Calculated properties

crystal	space group	case	measured	functional	remark	E_f [eV atom⁻¹]
Pt2LaSi2	P4/nmm	-	-	PET-OMat-S (machine-learned potential)	-	-1.12
BiHg2I	P3m1	-	-	SevenNet-0 (machine-learned potential)	-	-0.07
Bi5SbSe6	P3m1	-	-	PBE+D3(BJ)	-	-0.30
NiPtCoFe	Pmmm	-	-	PW91	doubtful: it includes the strain energy of another functional's geometry	-0.14
AlGaIn2Sb4	R3m	-	-	DFT-PBE	doubtful: it includes the strain energy of another functional's geometry	-0.12
Mg4As2S	P3m1	-	-	DFT-PBEsol	-	-0.56
ordered Ta0.5Nb0.5Pt3	P4/mmm	-	-	DFT-PBEsol	doubtful: it includes the strain energy of another functional's geometry	-0.53
Ag3Eu	Fm-3m	-	-	DFT-PBEsol	-	-0.14
MnCrO4	Cmmm	-	-	PW91	doubtful: it includes the strain energy of another functional's geometry	-1.79
HfSnO4	Cmmm	-	-	MACE-MPA-0 (machine-learned potential)	-	-2.75
GaBNAs	Pmm2	-	-	revTPSS	doubtful: it includes the strain energy of another functional's geometry	-0.03
Rh2NiF8	P2_1/c	-	-	PBE+U	-	-1.81
As4S3Se3	-	sheet	-	DFT-PBE	-	-0.10
Cd8S5Se3	P3m1	-	-	TPSS	doubtful: it includes the strain energy of another functional's geometry	-0.59
BeSiCSe	-	sheet	-	DFT-r2SCAN	-	0.26
RuPd	P4/mmm	-	-	DFT-r2SCAN	-	0.29
ordered MgS0.2Te0.8	I4/mmm	-	-	PET-MAD-S 1.6 (machine-learned potential)	-	-1.09
ZnGaAlO4	R3m	-	-	DFT-PBE	doubtful: it includes the strain energy of another functional's geometry	-2.03
delafossite PdCoO2	R-3m	-	-	DFT-r2SCAN	-	-1.10
FeCoNi2	Fm-3m	-	-	DFT (LDA)	-	0.16
CuInTe2	I-42d	-	formation enthalpy = -107.1 kJ/mol	DFT (LDA)	-	-0.23
CdGeN2	P-6m2	-	-	rev-vdW-DF2	-	1.03
SbO2	I4_1/amd	-	Sb2O4 (phase not stated): formation enthalpy = -907.5 kJ/mol (298 K)	DFT-PBE	-	-0.95
CaSnO3	P4mm	-	-	DFT (LDA)	-	-2.43
LiPbBi	F-43m	-	-	DFT (LDA)	-	-0.12
δ-WN	-	-	formation enthalpy = -24.5 kJ/mol (δ, WC-type, 298 K)	optB88-vdW	-	-0.29
MoSSe	P3m1	-	-	DFT-PBE	doubtful: it includes the strain energy of another functional's geometry	-0.77
ordered In0.75Ga0.25N	P3m1	-	-	WC	-	-0.10
VO2	I4_1/amd	-	V2O4 (α, P21/c): formation enthalpy = -341.1 kcal/mol (298 K)	SCAN	doubtful: it includes the strain energy of another functional's geometry	-2.62
MnGeCl6	R3	-	-	rev-vdW-DF2	-	-1.01
ordered Sn0.25Si0.25Ge0.5	P3m1	-	-	MACE-MPA-0 (machine-learned potential)	-	0.08
HfZrSrBaO6	F-43m	-	-	LAK	-	-3.70